Simulation summary

| Compound | Symmetry | Case | Method | Total energy per atom referenced to zero strain [meV per atom] | Mean in-plane stress σ<sub>∥</sub> (positive = tensile) [GPa] |
|---|---|---|---|---|---|
| Be<sub>3</sub>Na<sub>2</sub>S<sub>4</sub> | P-6m2 | biaxially strained by +1.2% in the (0001) plane | PET-OMat-S (machine-learned potential) | 2.677 | 1.766 |